Calculated properties

compound, symmetry, case, theory, total energy with respect to the Cm configuration with 68% unlike-atom pairs [meV atom⁻¹]
copper mercury aluminum sulfide Cu₂HgAl₂S₅, "Cm, no. 8", Cm order with 53% unlike pairs, PBEsol, 49.52